Computed values

Q: What does LAK on r2SCAN geometries give for an O atom (bonded to 4 In at 2.06 to 2.42 Å) in low-density amorphous structure of InGaZnO4 at 5.53 grams per cubic centimetre (defect-free, quenched sample 4) (remark: such values missed their lab check; a learned potential made the glass)?
A: The nuclear quadrupole coupling constant C_Q of ¹⁷O is 3.19 MHz.